DFT results

Q: What does r²SCAN on r²SCAN+rVV10 geometries give for one Ne atom in GeS2 glass (bottleneck geometry for a single cell: centre to nearest atom of the empty glass 2.39 Å, shortest guest–glass separation Ne···S 2.75 Å) (remark: not checked against measurements; a learned potential made the glass; the barrier is only a lower bound for its path; the top is approximate, as no saddle converged)?
A: The barrier to permeation (highest point of the easiest path through the glass, relative to the free gas) is 0.29 eV and the barrier to diffusion (highest point of the easiest path through the glass, relative to the lowest site) is 0.31 eV.

Q: What does rev-vdW-DF2 on r²SCAN+rVV10 geometries give for one H2O molecule in amorphous SnO2 (remark: not checked against measurements; a learned potential made the glass; for the intact gas, which may also react with the glass; may be too low, as a cell with no path isn't counted; in some cells the barrier is only a lower bound for its path)?
A: The barrier to permeation (highest point of the easiest path through the glass, relative to the free gas, median from one cell) is 2.52 eV and the barrier to diffusion (highest point of the easiest path through the glass, relative to the lowest site, median from one cell) is 2.98 eV.

Q: What does PBE0-D3(BJ) on r²SCAN+rVV10 geometries give for one Ne atom in amorphous ZrSiO4 (at one cell's bottleneck, in a ring of 3 Zr, 2 Si and 5 O atoms, centred 1.99 Å from the nearest atom of the undisturbed glass, closest contact Ne to O 2.25 Å) (remark: not checked against measurements; a learned potential made the glass)?
A: The barrier to permeation (highest point of the easiest path through the glass, relative to the free gas) is 1.66 eV and the barrier to diffusion (highest point of the easiest path through the glass, relative to the lowest site) is 1.56 eV.

Task: estimate the PBE0-D3(BJ) on r²SCAN+rVV10 geometries result for one Cl2 molecule in SiO2 (amorphous, ordinary density, from bond switching) (at one cell's bottleneck, in a ring of 8 Si and 8 O atoms, centred 2.08 Å from the nearest atom of the undisturbed glass, closest contact Cl to O 2.68 Å) (remark: not checked against measurements; the glass is a bond-switching model).
Answer: barrier to permeation (highest point of the easiest path through the glass, relative to the free gas) 1.58 eV and barrier to diffusion (highest point of the easiest path through the glass, relative to the lowest site) 2.04 eV

Task: estimate the rev-vdW-DF2 on r²SCAN+rVV10 geometries result for one NH3 molecule in GeSe2 glass (bottleneck geometry for a single cell: centre to nearest atom of the empty glass 2 Å, shortest guest–glass separation H···Se 2.40 Å) (remark: not checked against measurements; a learned potential made the glass; a lower path may be missing; the top is approximate, as no saddle converged).
Answer: barrier to permeation (highest point of the easiest path through the glass, relative to the free gas) 0.30 eV

Task: estimate the rev-vdW-DF2 on r²SCAN+rVV10 geometries result for one N2 molecule in borosilicate glass with a 4:15 molar ratio of boron to silicon (model composition Si30B8O72) (at one cell's bottleneck, in a ring of 9 Si, 1 B and 10 O atoms, centred 1.98 Å from the nearest atom of the undisturbed glass, closest contact N to B 2.50 Å) (remark: not checked against measurements; the glass is a bond-switching model).
Answer: barrier to permeation (highest point of the easiest path through the glass, relative to the free gas) 0.87 eV and barrier to diffusion (highest point of the easiest path through the glass, relative to the lowest site) 1.18 eV

Q: What does rev-vdW-DF2 on r²SCAN+rVV10 geometries give for one triplet O2 molecule in ZrO2 glass (bottleneck geometry for a single cell: centre to nearest atom of the empty glass 0.95 Å, shortest guest–glass separation O···Zr 2.18 Å) (remark: not checked against measurements; a learned potential made the glass; bonds of the glass change; the search can miss sites where the gas takes an electron or reacts; for the intact gas, which may also react with the glass; the gas reacts beyond the saddle; a structure isn't fully relaxed; the gas is partly an ion, which semilocal DFT favours; some of the gas's spin passes to the glass; the top is approximate, as no saddle converged)?
A: The barrier to permeation (highest point of the easiest path through the glass, relative to the free gas) is 2.97 eV and the barrier to diffusion (highest point of the easiest path through the glass, relative to the lowest site) is 2.09 eV.

Task: estimate the r²SCAN+rVV10 result for one Cl2 molecule in phosphosilicate glass with one P to eight Si (modelled as Si32P4O74) (at one cell's bottleneck, in a ring of 9 Si, 1 P and 10 O atoms, centred 2.17 Å from the nearest atom of the undisturbed glass, closest contact Cl to O 2.72 Å) (remark: not checked against measurements; the glass is a bond-switching model).
Answer: barrier to permeation (highest point of the easiest path through the glass, relative to the free gas) 1.13 eV, barrier to diffusion (highest point of the easiest path through the glass, relative to the lowest site) 1.57 eV and zero-point correction to the barrier to permeation 0.04 eV

Task: estimate the PBE0-D3(BJ) on r²SCAN+rVV10 geometries result for one Kr atom in amorphous LaAlO3 (at one cell's bottleneck, in a ring of 5 Al and 5 O atoms, centred 1.62 Å from the nearest atom of the undisturbed glass, closest contact Kr to O 2.56 Å) (remark: not checked against measurements; a learned potential made the glass; bonds of the glass change; a lower path may be missing).
Answer: barrier to permeation (highest point of the easiest path through the glass, relative to the free gas) 4.39 eV

Task: estimate the r²SCAN+rVV10 result for one H2O molecule in TiSi2O6 glass (at one cell's bottleneck, in a ring of 5 Ti, 7 Si and 12 O atoms, centred 1.82 Å from the nearest atom of the undisturbed glass, closest contact H to O 2.02 Å) (remark: not checked against measurements; a learned potential made the glass; one of the path's saddles is unconfirmed, so the barrier may be too low; a lower path may be missing).
Answer: barrier to permeation (highest point of the easiest path through the glass, relative to the free gas) -0.18 eV, barrier to diffusion (highest point of the easiest path through the glass, relative to the lowest site) 0.94 eV and zero-point correction to the barrier to permeation 0.10 eV

Task: estimate the rev-vdW-DF2 on r²SCAN+rVV10 geometries result for one Kr atom in Sc2O3 glass (at one cell's bottleneck, in a ring of 5 Sc and 5 O atoms, centred 1.99 Å from the nearest atom of the undisturbed glass, closest contact Kr to O 2.43 Å) (remark: not checked against measurements; a learned potential made the glass; bonds of the glass change; a lower path may be missing).
Answer: barrier to permeation (highest point of the easiest path through the glass, relative to the free gas) 5.63 eV and barrier to diffusion (highest point of the easiest path through the glass, relative to the lowest site) 2.89 eV

Task: estimate the PBE0-D3(BJ) on r²SCAN+rVV10 geometries result for one Ne atom in amorphous InGaZnO4 (remark: not checked against measurements; a learned potential made the glass; in some cells a lower path may be missing, or the top is approximate, as no saddle converged).
Answer: barrier to permeation (highest point of the easiest path through the glass, relative to the free gas, median over 5 cells) 2.55 eV and barrier to diffusion (highest point of the easiest path through the glass, relative to the lowest site, median over 5 cells) 2.05 eV

Task: estimate the rev-vdW-DF2 on r²SCAN+rVV10 geometries result for one Ar atom in Y2O3 glass (bottleneck geometry for a single cell: centre to nearest atom of the empty glass 1.71 Å, shortest guest–glass separation Ar···O 2.61 Å) (remark: not checked against measurements; a learned potential made the glass; bonds of the glass change; a lower path may be missing).
Answer: barrier to permeation (highest point of the easiest path through the glass, relative to the free gas) 4.10 eV and barrier to diffusion (highest point of the easiest path through the glass, relative to the lowest site) 2.65 eV

Task: estimate the rev-vdW-DF2 on r²SCAN+rVV10 geometries result for one Ne atom in La2Si2O7 glass (remark: not checked against measurements; a learned potential made the glass; in some cells the energy may include a settling of the glass, or the top is approximate, as no saddle converged, or the gas only turns or shifts at the saddle).
Answer: barrier to permeation (highest point of the easiest path through the glass, relative to the free gas, median over 5 cells) 1.56 eV

Q: What does r²SCAN+rVV10 give for one Ne atom in Ga2O3 glass (at one cell's bottleneck, in a ring of 4 Ga and 4 O atoms, centred 1.59 Å from the nearest atom of the undisturbed glass, closest contact Ne to O 2.20 Å) (remark: not checked against measurements; a learned potential made the glass)?
A: The barrier to permeation (highest point of the easiest path through the glass, relative to the free gas) is 2.34 eV, the barrier to diffusion (highest point of the easiest path through the glass, relative to the lowest site) is 2.29 eV and the zero-point correction to the barrier to permeation is 0.05 eV.

Q: What does rev-vdW-DF2 on r²SCAN+rVV10 geometries give for one Ne atom in Al2SiO5 glass (remark: not checked against measurements; a learned potential made the glass)?
A: The barrier to permeation (highest point of the easiest path through the glass, relative to the free gas, median over 5 cells) is 1.82 eV.